{"compound": "rhombohedral Zn2TeSe", "space_group": "R3m, no. 160", "method": "ensemble Monte Carlo (on r²SCAN's valleys corrected by HSE06)", "percentage fall in electron velocity from its maximum on doubling the field [%]": 29, "peak electron drift velocity [10⁷ cm/s]": 1.56, "field strength at which the electron drift velocity rises to 90% of its maximum [kV/cm]": 19, "μe along the field (Monte Carlo) [cm2/V·s]": 930, "field Ep at the maximum of the electron velocity-field characteristic [kV/cm]": 25, "electron ⟨E⟩ at 100 kV/cm [eV]": 1.121}
{"compound": "monoclinic In4Mg2Se3S5", "space_group": "Cm, no. 8", "method": "ensemble Monte Carlo (on r²SCAN's valleys corrected by HSE06)", "percentage fall in electron velocity from its maximum on doubling the field [%]": 21, "peak electron drift velocity [10⁷ cm/s]": 1.92, "field strength at which the electron drift velocity rises to 90% of its maximum [kV/cm]": 37, "μe along the field (Monte Carlo) [cm2/V·s]": 660, "field Ep at the maximum of the electron velocity-field characteristic [kV/cm]": 51, "electron ⟨E⟩ at 100 kV/cm [eV]": 0.631}
{"compound": "wurtzite GaP", "space_group": "P6_3mc, no. 186", "method": "ensemble Monte Carlo (on r²SCAN's valleys corrected by HSE06)", "percentage fall in electron velocity from its maximum on doubling the field [%]": 8, "peak electron drift velocity [10⁷ cm/s]": 1.01, "field strength at which the electron drift velocity rises to 90% of its maximum [kV/cm]": 90, "μe along the field (Monte Carlo) [cm2/V·s]": 1100, "electron ⟨E⟩ at 20 kV/cm [eV]": 0.115, "electron ⟨v⟩ over the first 50 nm travelled at F = 20 kV/cm [10⁷ cm/s]": 0.63}
{"compound": "monoclinic In2ZnSeS3", "space_group": "P2/m, no. 10", "method": "ensemble Monte Carlo (on r²SCAN's valleys corrected by HSE06)", "percentage fall in electron velocity from its maximum on doubling the field [%]": 24, "peak electron drift velocity [10⁷ cm/s]": 1.25, "field strength at which the electron drift velocity rises to 90% of its maximum [kV/cm]": 35, "μe along the field (Monte Carlo) [cm2/V·s]": 440, "field Ep at the maximum of the electron velocity-field characteristic [kV/cm]": 49, "electron ⟨E⟩ at 100 kV/cm [eV]": 0.297}